First-principles data

Within r2SCAN, the (001) lithium hexafluorostannate surface (space group P4$_{2}$/mnm, No. 136) (thickness t = 4.6 Å) is found to have an ionization potential (IP) of 9.21 eV.

the (010) Cd$_{3}$Se$_{2}$Te surface (space group Cc, No. 9) (thickness t = 11.4 Å) was studied in PBEsol, where its ionization potential (IP) equals 5.52 eV.

Within rVV10, an atomically thin sheet of AsP$_{3}$ (space group Cm, No. 8) (2 layers thick) (remark: doubtful) is found to have an ionization potential (IP) of 5.79 eV.

A (11$\bar{2}$0) slab of potassium sodium mercury arsenide K$_{2}$Na$_{2}$HgAs$_{2}$ (space group R$\bar{3}$m, No. 166) (thickness t = 10.6 Å) was studied in BLYP, where its ionization potential (IP) equals 2.38 eV.

The point defect Pb$_{\mathrm{Sn}}$ (next to 4 S and 2 Se) in a sheet of HfSn$_{2}$S$_{3}$Se$_{3}$ (doped with 16.7% lead) was studied in r2SCAN+rVV10, where its ionization potential (IP) equals 6.37 eV.

Within r2SCAN, the (100) TiSiC$_{2}$ surface (space group P$\bar{4}$m2, No. 115) (thickness t = 11.1 Å) is found to have an ionization potential (IP) of 4.45 eV.

A (100) slab of Ba-Cd-Bi compound Ba$_{2}$CdBi$_{2}$ (space group Cmc2$_{1}$, No. 36) (thickness t = 10.0 Å) was studied in PBEsol, where its ionization potential (IP) equals 3.58 eV.

Within r2SCAN, a (100) slab of cesium gallium phosphide CsGaP (space group Immm, No. 71) (thickness t = 3.8 Å) is found to have an ionization potential (IP) of 3.71 eV.

The (110) surface of SnGe2 (space group Imma) (8.0 Å film, hydrogen-capped) was studied in r2SCAN+rVV10, where its ionization potential (IP) equals 4.93 eV.

Within PBEsol, an atomically thin sheet of tin arsenide is found to have an ionization potential (IP) of 5.41 eV.

Within HISS, the (11$\bar{2}$0) ordered In$_{0.25}$Ga$_{0.5}$Al$_{0.25}$P surface (space group P3m1, No. 156) (thickness t = 3.9 Å) is found to have an ionization potential (IP) of 6.53 eV.

Within TM, a (110) slab of Sr-Ag-Bi compound SrAgBi (space group F$\bar{4}$3m, No. 216) (thickness t = 7.5 Å) is found to have an ionization potential (IP) of 3.83 eV.

Within r2SCAN, an atomically thin sheet of zirconium titanium tin sulfide ZrTi$_{2}$Sn$_{2}$S$_{10}$ is found to have an ionization potential (IP) of 6.77 eV.

Within LDA, a (11$\bar{2}$0) slab of lithium strontium selenide Li$_{2}$SrSe$_{2}$ (space group P$\bar{3}$m1, No. 164) (thickness t = 10.7 Å) is found to have an ionization potential (IP) of 5.01 eV.

Within r2SCAN, the (010) surface of GaAl4P4As (space group Imm2) (9.7 Å film) is found to have an ionization potential (IP) of 5.56 eV.

Within LDA, the (11$\bar{2}$0) ordered Cd$_{0.2}$Zn$_{0.8}$Se$_{0.2}$Te$_{0.8}$ surface (space group R3m, No. 160) (thickness t = 6.4 Å) is found to have an ionization potential (IP) of 5.47 eV.

Within PBEsol, the (010) antipolar orthorhombic hafnium dioxide surface (thickness t = 10.0 Å) is found to have an ionization potential (IP) of 7.16 eV.

Within PBEsol, the (100) surface of ScCuSSe (space group C2/m) (6.2 Å film) is found to have an ionization potential (IP) of 4.67 eV.

orthorhombic Ca₂AuN (110) (space group Cmcm) (10.3 Å thick film) was studied in HSE06+D3(BJ), where its ionization potential (IP) equals 2.67 eV.

Within HISS, the (001) wolframite-type magnesium molybdate surface (thickness t = 7.3 Å) is found to have an ionization potential (IP) of 9.04 eV.

Within HSE06, the (010) ordered Cd$_{0.5}$Zn$_{0.5}$O surface (space group Cmc2$_{1}$, No. 36) (thickness t = 6.3 Å) is found to have an ionization potential (IP) of 6.15 eV.

An atomically thin sheet of calcium lead bromide Ca$_{2}$PbBr$_{6}$ was studied in r2SCAN+rVV10, where its ionization potential (IP) equals 7.37 eV.

the (110) gallium tantalate surface (space group I4$_{1}$md, No. 109) (thickness t = 11.6 Å) was studied in r2SCAN, where its ionization potential (IP) equals 8.38 eV.

Within HSE06, the (11$\bar{2}$0) CsNaPH surface (space group P3m1, No. 156) (thickness t = 20.3 Å) is found to have an ionization potential (IP) of 3.25 eV.

the (11$\bar{2}$0) ordered BeHg$_{0.5}$Zn$_{0.5}$Te$_{2}$ surface (space group P3m1, No. 156) (thickness t = 4.2 Å) was studied in HISS, where its ionization potential (IP) equals 6.46 eV.

An atomically thin sheet of magnesium lead bromide MgPbBr$_{4}$ (space group P2/m, No. 10) (1 layer thick) was studied in TASK, where its ionization potential (IP) equals 7.13 eV.

In the lab, In2O3 (Ia-3) shows an ionisation energy of 8.15 eV. the (11$\bar{2}$0) corundum-type indium sesquioxide surface (thickness t = 8.3 Å) was studied in HSE06, where its ionization potential (IP) equals 7.53 eV.

An atomically thin sheet of PbB$_{2}$O$_{3}$F$_{2}$ (space group P31m, No. 157) (1 layer thick) was studied in TASK (remark: doubtful), where its ionization potential (IP) equals 11.49 eV.

Within PBEsol, the (11-20) surface of CaCuSb (space group P63/mmc) (6.6 Å film) is found to have an ionization potential (IP) of 4.17 eV.

Within r2SCAN, an atomically thin sheet of In$_{3}$SeF$_{7}$ (remark: doubtful) is found to have an ionization potential (IP) of 7.85 eV.

The (010) surface of Pb5S2SeTe2 (space group Imm2) (12.4 Å film) was studied in mTASK, where its ionization potential (IP) equals 4.37 eV.

A (110) slab of Li-Zr-Rh-Pb compound LiZrRhPb (space group F$\bar{4}$3m, No. 216) (thickness t = 11.5 Å) was studied in HISS+SOC, where its ionization potential (IP) equals 3.24 eV.